Computed values

Formula, Space group, System, Theory, Elastic strain energy [meV per atom], τ_shear [GPa]
Mg3Pb4S3Se4, R3m, +2.25% shear strain between [11-20] and [0001], PET-OMAD-S (machine-learned potential), 1.593, 0.959